With PBEsol, we obtain for hcp Cd (P63/mmc) (-2.25% uniaxial strain along [11-20], other dimensions held) (remark: doubtful) a mean Fermi velocity of 12.10 10⁵ m/s.